GdSb2O4Cl in P4/mmm was studied in DFT-PBEsol, where its compression modulus equals 85 GPa. Ta3Al in P4/mmm was studied in N12, where its compression modulus equals 193 GPa. Within PBEsol+D3(BJ), LuOH in F-43m is found to have a compression modulus of 151 GPa. Within DFT-PBEsol, TiCo3 in I4/mmm is found to have a compression modulus of 208 GPa. Within BEEF-vdW, CrRu3 in Pm-3m is found to have a compression modulus of 281 GPa. TaSn3SSe7 in P3m1 was studied in r2SCAN+D3(BJ), where its compression modulus equals 36 GPa. Within MACE-MPA-0 (machine-learned potential), Y5BSe4 in I4/m is found to have a compression modulus of 73 GPa. Within DFT-PBEsol, Sr4CuAuSb2 in P4/mmm is found to have a compression modulus of 41 GPa. Ti15Al6Bi2As in Fmmm was studied in PET-MAD-S 1.6 (machine-learned potential), where its compression modulus equals 106 GPa. Ag7Cu in Cmmm was studied in PET-MAD-S 1.6 (machine-learned potential), where its compression modulus equals 90 GPa. Within DFT-PBEsol, TaWIrNi5 in Amm2 is found to have a compression modulus of 275 GPa. La6O6SeS2 in P-31m (on the lattice of Yb6O6SeS2) was studied in MACE-MPA-0 (machine-learned potential) (remark: doubtful: it relaxed to a cell whose proportions differ from the given one's by over 8%), where its compression modulus equals 146 GPa. Within DFT (LDA), In3S4 in Cmmm is found to have a compression modulus of 59 GPa. PbMn2F6 in P-31m was studied in SevenNet-l3i5 (machine-learned potential), where its compression modulus equals 63 GPa. SrMg2NiF8 in P2/m was studied in MACE-MPA-0 (machine-learned potential), where its compression modulus equals 79 GPa. Within HSE12s, BaYRe4P4 in P4/mmm (P = 3 GPa) is found to have a compression modulus of 137 GPa. Within DFT (r2SCAN), Ir2CoAl4 in P4/mmm is found to have a compression modulus of 177 GPa. CdTiBr6 in R-3 was studied in PET-OMAD-S (machine-learned potential), where its compression modulus equals 25 GPa. Mg3Pd4Ga2 in P-3m1 was studied in PET-MAD-S 1.6 (machine-learned potential), where its compression modulus equals 104 GPa. ZrTiSi2Se2 in P4mm was studied in SOGGA, where its compression modulus equals 126 GPa. Within MACE-MPA-0 (machine-learned potential), FeCoPt in P6_3/mmc is found to have a compression modulus of 209 GPa. Li2ReBr6 in P-31m was studied in rVV10 (remark: not the ground state), where its compression modulus equals 18 GPa. LiPtSn in F-43m was studied in MACE-MPA-0 (machine-learned potential), where its compression modulus equals 65 GPa. Ta4Ru2NiAl9 in P4mm was studied in hybrid DFT (HSE06), where its compression modulus equals 166 GPa. ScIn3N4 in P-43m was studied in DFT-PBEsol, where its compression modulus equals 140 GPa. MoAg2 in Immm was studied in DFT-PBEsol, where its compression modulus equals 166 GPa. Co5Ru2 in C2/m was studied in SevenNet-0 (machine-learned potential), where its compression modulus equals 217 GPa. TiO2 in Fd-3m was studied in hybrid DFT (HSE06), where its compression modulus equals 104 GPa. Experiment gives TiO2 (phase not stated) a bulk modulus of 203 GPa (adiabatic, with K' = 4.9, shock compression). MnFe4Co2Ni in I4/mmm was studied in MACE-MPA-0 (machine-learned potential), where its compression modulus equals 168 GPa. Within DFT (r2SCAN), Ru4Co2MnNi in Amm2 (remark: doubtful) is found to have a compression modulus of 223 GPa. LaZrN2 in P4/mmm was studied in DFT-PBEsol, where its compression modulus equals 184 GPa. Within DFT (r2SCAN), MnSe in P6_3/mmc (remark: not the ground state; doubtful: it relaxed to a cell whose proportions differ from the given one's by over 8%) is found to have a compression modulus of 73 GPa.